{"formula": "Co₂ZrGe₂", "sg": "Fmmm", "xc": "PBEsol", "density of electronic states g(E) within roughly 0.4 eV on either side of the Fermi level [states/eV per atom]": 0.703, "Voigt–Reuss–Hill shear modulus [GPa]": 87.77, "E_VRH [GPa]": 226.3, "ν_VRH": 0.289, "vL (polycrystal) [km s⁻¹]": 5.973, "isotropic aggregate VS [km s⁻¹]": 3.251}
{"formula": "Cu₃ZnF₈", "sg": "Cm", "case": "Ag_Cu center (site 2 of 3), on 1 of 9 sublattice sites", "xc": "PBEsol", "remark": "doubtful: the cells may be in different spin or electronic states, so their differences needn't come from the stated change", "density of electronic states g(E) within roughly 0.4 eV on either side of the Fermi level [states/eV per atom]": 0.358, "spin polarization near EF [%]": -49.04, "net spin magnetic moment per cell [Bohr magnetons]": 7.214}
{"formula": "Pt₄Ni₄Ge₅Si₃", "sg": "Cm", "case": "neutral v_Ge center (site 3 of 4), 32-site supercell", "xc": "HSE06", "density of electronic states g(E) within roughly 0.4 eV on either side of the Fermi level [states/eV per atom]": 0.234}
{"formula": "PtSeTe", "sg": "P3m1", "xc": "mBEEF", "density of electronic states g(E) within roughly 0.4 eV on either side of the Fermi level [states/eV per atom]": 0.336}
{"formula": "Mo₂CrIr₅", "sg": "Amm2", "xc": "N12", "density of electronic states g(E) within roughly 0.4 eV on either side of the Fermi level [states/eV per atom]": 0.740}
{"formula": "NiZnGa", "sg": "Pmmm", "xc": "HSE06", "density of electronic states g(E) within roughly 0.4 eV on either side of the Fermi level [states/eV per atom]": 0.287}
{"formula": "Ti₁₀CuSb₅", "sg": "C2", "xc": "optPBE-vdW", "density of electronic states g(E) within roughly 0.4 eV on either side of the Fermi level [states/eV per atom]": 0.982}
{"formula": "GaB₄P₄Sb", "sg": "Imm2", "case": "neutral v_B center (site 3 of 4), 50-site supercell", "xc": "r2SCAN", "density of electronic states g(E) within roughly 0.4 eV on either side of the Fermi level [states/eV per atom]": 0.130}
{"formula": "TiO", "sg": "P-62m", "case": "Sr substituting for Ti (6-fold site), 1 in 18", "xc": "r2SCAN+D3(BJ)", "density of electronic states g(E) within roughly 0.4 eV on either side of the Fermi level [states/eV per atom]": 0.195}
{"formula": "In5N3As2", "sg": "R-3m", "case": "P substituting for N (site 1 of 2), 11.1% P", "xc": "LDA", "remark": "doubtful: the cells may differ in a second way, such as a distortion that only some of them made, so their differences needn't come from the stated change", "density of electronic states g(E) within roughly 0.4 eV on either side of the Fermi level [states/eV per atom]": 0.268}
{"formula": "Sc₆PtSe₂", "sg": "P6̄2m", "xc": "MS0", "density of electronic states g(E) within roughly 0.4 eV on either side of the Fermi level [states/eV per atom]": 0.964}
{"formula": "Pd₂In₃", "sg": "P3̄m1", "case": "Sb_In center (11-fold site), on 1 of 18 sublattice sites", "xc": "PBEsol", "remark": "doubtful", "density of electronic states g(E) within roughly 0.4 eV on either side of the Fermi level [states/eV per atom]": 0.310}
{"formula": "AgHgF6", "sg": "P-1", "case": "neutral Hg interstitial, 32-atom cell", "xc": "LDA", "remark": "doubtful: the average over energy may be far from the value at the Fermi level itself, and can even change the other way", "density of electronic states g(E) within roughly 0.4 eV on either side of the Fermi level [states/eV per atom]": 0.266}
{"formula": "NbTi₅Si₆", "sg": "Immm", "case": "As_Si center (site 1 of 3), on 1 of 12 sublattice sites", "xc": "r2SCAN", "density of electronic states g(E) within roughly 0.4 eV on either side of the Fermi level [states/eV per atom]": 0.547}
{"formula": "W₂MoVTe₈", "sg": "Imm2", "case": "neutral Va_W center, 24-site supercell", "xc": "r2SCAN+rVV10", "density of electronic states g(E) within roughly 0.4 eV on either side of the Fermi level [states/eV per atom]": 0.500, "spin polarization near EF [%]": -8.99, "net spin magnetic moment per cell [Bohr magnetons]": 1.803, "largest local magnetic moment (spin contribution) [Bohr magnetons]": 1.264}
{"formula": "Ti8Al2CN5", "sg": "P-3m1", "xc": "PBEsol", "density of electronic states g(E) within roughly 0.4 eV on either side of the Fermi level [states/eV per atom]": 0.341}